ZrC (Fm$\bar{3}$m, #225), solute Bi atoms, rich limits from the elemental reference phases or the onset of spontaneous vacancy formation, neglecting secondary compound phases / optB86b-vdW on r²SCAN geometries (remark: the same calculation in r2SCAN missed its lab check; this route is in doubt) / equilibrium activation energy Q for diffusion via Zr vacancies in the Zr-rich limit, measured from its lowest-energy site: 11.76 eV / activation energy for Zr-vacancy-mediated diffusion at equilibrium under C-rich conditions, referenced to the most stable site: 9.14 eV